rhombohedral Zr$_{5}$TiC$_{3}$ (space group R3), keeping the TiTa$_{5}$C$_{3}$ lattice by r²SCAN+SOC → density of states within about 0.2 eV of the Fermi energy 0.646 states/eV per atom
cubic AuCaSr$_{3}$ (space group Pm$\bar{3}$m) by WC → density of states within about 0.2 eV of the Fermi energy 0.848 states/eV per atom
SrRuGa3 (space group I4mm) by PBEsol → density of states within about 0.2 eV of the Fermi energy 0.543 states/eV per atom, G$_{Hill}$ 27.07 GPa, modulus of elasticity (Hill average) 71.83 GPa, elastic stiffness constant C$_{11}$ 100.7 GPa, elastic stiffness constant C$_{12}$ 31.76 GPa, elastic stiffness constant C$_{13}$ 64.72 GPa
Mg2RuSn (space group P63/mmc), on the lattice of Mg2RuGa by PBEsol → density of states within about 0.2 eV of the Fermi energy 0.560 states/eV per atom
tetragonal Al$_{7}$Ru (space group P4/mmm) by PBEsol → density of states within about 0.2 eV of the Fermi energy 0.403 states/eV per atom
trigonal nickel diselenide (NiSe$_{2}$) (space group P$\bar{3}$m1), -1.2% (0001) biaxial strain by HSE06+D3(BJ) → density of states within about 0.2 eV of the Fermi energy 0.333 states/eV per atom, Fermi-surface average of v$_{F}$ 5.836 10⁵ m/s, elastic strain energy 3.291 meV/atom, mean in-plane stress σ$_{∥}$ (positive = tensile) -2.661 GPa
hexagonal Ag$_{5}$Sr (space group P6/mmm), +3% biaxial (11$\bar{2}$0) strain at constant perpendicular cell length by optB88-vdW → density of states within about 0.2 eV of the Fermi energy 0.403 states/eV per atom, elastic strain energy 16.83 meV/atom, mean in-plane stress σ$_{∥}$ (positive = tensile) 3.838 GPa
trigonal TiSTe (space group P$\bar{3}$m1), -4.5% biaxial (0001) strain at constant perpendicular cell length by TM → density of states within about 0.2 eV of the Fermi energy 0.502 states/eV per atom
Li2Pb (space group Cmcm) by LAK → density of states within about 0.2 eV of the Fermi energy 0.248 states/eV per atom
triclinic Nb$_{2}$CuS$_{5}$O (space group P1), +1.5% strain applied along the [010] axis by HSE06 → density of states within about 0.2 eV of the Fermi energy 0.197 states/eV per atom, elastic strain energy 0.737 meV/atom, uniaxial stress σ (positive in tension) 0.763 GPa
monoclinic NiV$_{4}$ (space group C2/m), -1.5% (001) biaxial strain by HSE06 → density of states within about 0.2 eV of the Fermi energy 0.665 states/eV per atom, elastic strain energy 5.676 meV/atom, mean in-plane stress σ$_{∥}$ (positive = tensile) -5.171 GPa
ZrTiSe2Te2 (space group P3m1) by OFR2 → density of states within about 0.2 eV of the Fermi energy 0.309 states/eV per atom
delta-Ni$_{2}$Al$_{3}$, -2% strain applied along the [11$\bar{2}$0] axis by mBEEF → density of states within about 0.2 eV of the Fermi energy 0.251 states/eV per atom, elastic strain energy 3.748 meV/atom, uniaxial stress σ (positive in tension) -4.421 GPa
rhombohedral PtCuO$_{3}$ (space group R$\bar{3}$) by LDA → density of states within about 0.2 eV of the Fermi energy 0.787 states/eV per atom
TiCu2Al (space group Fm-3m), -1% biaxial strain in the (110) plane by r²SCAN+D3(BJ)-ATM → density of states within about 0.2 eV of the Fermi energy 0.388 states/eV per atom, Fermi-surface average of v$_{F}$ 5.419 10⁵ m/s, elastic strain energy 2.663 meV/atom, mean in-plane stress σ$_{∥}$ (positive = tensile) -3.307 GPa
tetragonal In$_{2}$Zr$_{2}$Sc$_{4}$ON (space group I4/mmm) by PBEsol → density of states within about 0.2 eV of the Fermi energy 0.663 states/eV per atom
tetragonal Cu$_{3}$Rh (space group I4/mmm) by optB88-vdW → density of states within about 0.2 eV of the Fermi energy 0.676 states/eV per atom, Fermi-surface average of v$_{F}$ 2.109 10⁵ m/s
tetragonal InLa$_{2}$MgN (space group P4/mmm) by PBEsol → density of states within about 0.2 eV of the Fermi energy 0.377 states/eV per atom, G$_{Hill}$ 44.77 GPa, modulus of elasticity (Hill average) 111.4 GPa, elastic stiffness constant C$_{11}$ 153.6 GPa, elastic stiffness constant C$_{12}$ 25.20 GPa, elastic stiffness constant C$_{13}$ 52.42 GPa
rhombohedral Ni$_{4}$W (space group R$\bar{3}$m), keeping the WPd$_{4}$ lattice by HISS → density of states within about 0.2 eV of the Fermi energy 0.489 states/eV per atom, DOS spin polarization near E$_{F}$ -16.25 %, maximum atom-resolved spin moment 0.993 μ_B
RhIn2 (space group P4/mmm), on the lattice of CoIn2 by HSE06 → density of states within about 0.2 eV of the Fermi energy 0.322 states/eV per atom, Fermi-surface average of v$_{F}$ 10.87 10⁵ m/s
SnGeSi (space group P-3m1), +4.5% biaxial strain in the (0001) plane by HSE06 → density of states within about 0.2 eV of the Fermi energy 0.037 states/eV per atom
trigonal Pt$_{2}$TaSSe$_{5}$ (space group P3m1) by HSE12+SOC → density of states within about 0.2 eV of the Fermi energy 0.190 states/eV per atom
SrMgAg2Zn2 (space group P-3m1) by HSE06 → density of states within about 0.2 eV of the Fermi energy 0.382 states/eV per atom
orthorhombic Ni$_{2}$LaPC (space group Cmcm) by rSCAN → density of states within about 0.2 eV of the Fermi energy 0.784 states/eV per atom
Au3Ag2 (space group C2/m), at 4 GPa by r2SCAN → density of states within about 0.2 eV of the Fermi energy 0.245 states/eV per atom
orthorhombic ZnY$_{2}$Sb (space group Amm2) by r²SCAN-L → density of states within about 0.2 eV of the Fermi energy 0.712 states/eV per atom, Fermi-surface average of v$_{F}$ 3.257 10⁵ m/s
monoclinic ordered Hf$_{0.5}$Ti$_{0.5}$SeTe (space group Pm), +1.5% biaxial (100) strain at constant perpendicular cell length by LDA → density of states within about 0.2 eV of the Fermi energy 0.345 states/eV per atom
VMnAl (space group I4mm) by HSE06 → density of states within about 0.2 eV of the Fermi energy 0.614 states/eV per atom, Fermi-surface average of v$_{F}$ 3.877 10⁵ m/s, G$_{Hill}$ 126.4 GPa, modulus of elasticity (Hill average) 311.8 GPa, elastic stiffness constant C$_{11}$ 373.9 GPa, elastic stiffness constant C$_{12}$ 123.6 GPa
WNbS2Se2 (space group P3m1) by r²SCAN+D3(BJ) → density of states within about 0.2 eV of the Fermi energy 0.468 states/eV per atom
tetragonal Mo$_{3}$NbTa (space group I4mm) by LAK → density of states within about 0.2 eV of the Fermi energy 0.555 states/eV per atom
tetragonal GaHf$_{2}$Sb$_{3}$ (space group P$\bar{4}$m2), at 3 GPa by r2SCAN → density of states within about 0.2 eV of the Fermi energy 0.328 states/eV per atom
tetragonal Zn$_{3}$IrTi$_{4}$ (space group P4/mmm), keeping the Sc$_{4}$IrZn$_{3}$ lattice by BEEF-vdW → density of states within about 0.2 eV of the Fermi energy 1.087 states/eV per atom